Relaxed structures from a DFT study of the aqueous cleavage of the Si-C bond of SiF3-CH3 (a cluster model of a low-k organosilicate) by water; 6 further explicit waters

They can include metastable forms and fragments. Learned potentials proposed many of the starting structures.

The reactants' complex (1 C, 3 F, 17 H, 7 O and 1 Si atoms, singlet), relaxed in B3LYP-D4 in a continuum of water:
29
pbc="F F F"
F -0.807 0.02 0.451
Si -2.045 0.859 -0.098
F -3.31 -0.103 0.103
F -1.863 0.949 -1.684
C -2.269 2.467 0.716
O -1.116 -3.114 -0.129
O 0.918 2.294 -0.826
O 1.488 1.94 1.834
O 1.751 -0.206 -1.625
O 0.604 -2.499 1.904
O -0.279 -1.825 -2.38
O 2.37 -0.613 1.064
H -2.419 2.316 1.797
H -1.384 3.1 0.562
H -3.153 2.977 0.304
H -1.101 -4.076 -0.242
H -0.479 -2.93 0.609
H 1.446 2.977 -1.265
H 1.242 1.437 -1.197
H 1.242 2.148 0.898
H 0.645 1.9 2.309
H 2.454 -0.296 -2.285
H 1.012 -0.8 -1.93
H 1.129 -3.246 2.228
H 1.27 -1.821 1.61
H -1.028 -1.293 -2.686
H -0.607 -2.297 -1.571
H 2.083 0.254 1.433
H 2.206 -0.522 0.098

The products' complex (1 C, 3 F, 17 H, 7 O and 1 Si atoms, singlet), relaxed in B3LYP-D4 in a continuum of water:
29
pbc="F F F"
F -1.039 -2.72 1.762
Si -1.41 -1.889 0.34
F -1.846 -1.072 -1.12
F -2.35 -3.141 -0.143
C -0.46 2.272 0.076
O 2.794 0.828 -0.101
O -0.975 0.743 -2.968
O 0.212 -1.882 -0.071
O 1.338 -0.378 -2.075
O 1.767 -0.73 1.638
O -2.05 -0.642 1.26
O -0.13 0.343 3.012
H -0.11 2.674 1.037
H -0.1 2.91 -0.744
H -0.072 1.254 -0.056
H 2.296 0.493 -0.89
H 0.494 -1.401 -0.887
H -1.559 2.247 0.066
H -1.261 0.472 -3.854
H -1.434 0.134 -2.354
H 0.588 0.089 -2.525
H 1.821 -0.844 -2.774
H 2.527 1.755 -0.001
H 2.21 -0.034 1.015
H 1.092 -0.252 2.246
H -0.234 -0.069 3.885
H -2.397 0.099 0.742
H -0.9 0.026 2.479
H 1.189 -1.288 1.005

An intermediate (1 C, 3 F, 17 H, 7 O and 1 Si atoms, singlet), relaxed in B3LYP-D4 in a continuum of water:
29
pbc="F F F"
F 1.517 0.385 -0.511
Si 0.636 1.774 -0.371
F 0.572 1.477 1.341
F 0.633 1.837 -2.138
C 1.547 3.39 -0.231
O 1.018 -2.817 0.352
O 0.77 -0.998 2.373
O -2.345 -0.675 0.133
O -1.895 -1.59 2.66
O -0.828 -2.09 -1.29
O -1.045 1.682 -0.39
O 0.107 -0.602 -3.197
H 1.079 4.155 -0.871
H 2.581 3.258 -0.594
H 1.592 3.767 0.8
H -1.48 -1.511 -0.702
H 1.012 -2.161 1.095
H -1.425 1.834 -1.269
H 0.768 -0.078 2.02
H 1.401 -1.001 3.108
H -2.294 -1.058 3.366
H -0.93 -1.386 2.695
H -2.236 -0.97 1.074
H -0.458 -1.497 -2.034
H -0.055 -2.374 -0.679
H -0.54 -0.494 -3.912
H 1.91 -2.775 -0.026
H 0.301 0.309 -2.878
H -1.913 0.211 0.073

An intermediate (1 C, 3 F, 17 H, 7 O and 1 Si atoms, singlet), relaxed in B3LYP-D4 in a continuum of water:
29
pbc="F F F"
F 0 0.202 -2.185
Si 1.352 -0.624 -1.496
F 2.52 -1.416 -0.547
F 0.422 -1.99 -1.432
C 2.439 -0.315 -2.968
O -2.262 1.416 1.135
O -1.59 -2.359 0.582
O -0.96 -0.505 2.593
O -2.515 -0.231 -0.975
O 1.667 0.055 2.242
O 1.238 0.524 -0.198
O -0.187 2.61 -0.096
H 2.682 0.76 -3.016
H 1.909 -0.566 -3.9
H 3.382 -0.878 -2.927
H -3.086 1.858 1.392
H -1.479 0.24 2.197
H 1.521 0.301 0.776
H -0.791 -2.442 0.033
H -1.319 -1.791 1.339
H -1.699 -0.036 -1.477
H -2.29 -1.049 -0.471
H -2.479 0.848 0.343
H 2.203 -0.733 2.423
H 0.736 -0.189 2.488
H -0.985 2.321 0.419
H 0.638 1.371 -0.208
H 0.262 3.267 0.458
H -1.329 -0.647 3.478
